Compound	Symmetry	System	Method	Remark	Result
Ba4AsP	P4/mmm	(101) surface, 13.2 Å film	HSE06	-	calculated band-gap energy 0.00 eV
double perovskite Sr$_2$ScSbO$_6$ (010) surface	P2$_1$/c, no. 14	11.4 Å slab	MS1	doubtful: it includes the strain energy of another functional's geometry	surface formation energy 1.39 J/m2
anti-CdI2-type dititanium oxide	P-3m1, no. 164	$\mathrm{Nb_{Ti}}$, 1-in-18 replacement	GAM	-	DOS near E$_F$ (about ±0.4 eV) 0.433 states/eV per atom
tetragonal palladium sulfide	-	$\mathrm{Bi_{Pd}}$ (site 3 of 3), 1-in-16 replacement	r2SCAN	-	lattice parameter a 6.551 Å; unit cell dimension c 6.716 Å; doped-site bond distance d$_{avg}$, averaged over the 4 nearest neighbours 2.697 Å; change in average atomic volume 3.608 %
RbHg$_2$InTe$_4$	I222, no. 23	-	r²SCAN+D3(BJ)+SOC	-	effective mass of electrons 0.26 m0
Th3P4	I-43d	Se substituting for P, 1 in 16	MS2	doubtful: it includes the strain energy of another functional's geometry	energy of substitution -0.56 eV
Ba6Cu3Al2Ga19	P2	far pair	rev-vdW-DF2	doubtful: it includes the strain energy of another functional's geometry	pair binding energy (negative = bound) 0.130 eV
ScWF$_6$	Fm-3m, no. 225	$\mathrm{Ta_{W}}$, 1-in-4 replacement	PET-OMAD-S (machine-learned potential)	-	energy of substitution -3.17 eV
ZrTeS$_4$	P2/m, no. 10	free-standing 2D crystal, 4-layer	EV93	-	ionization energy 5.57 eV
ZrGe$_2$N$_4$	R3m, no. 160	$\mathrm{Al_{Ge}}$ (3-fold site), 1-in-8 replacement	TPSS	doubtful: it includes the strain energy of another functional's geometry	energy of substitution -1.34 eV
Ba$_4$SbI$_5$	C2/m, no. 12	-	PET-MAD-S 1.6 (machine-learned potential)	doubtful	formation energy from the elements -2.06 eV atom⁻¹
Sr$_3$Zn$_2$Sn$_2$	Immm, no. 71	-	PBEsol	-	DOS near E$_F$ (about ±0.4 eV) 0.517 states/eV per atom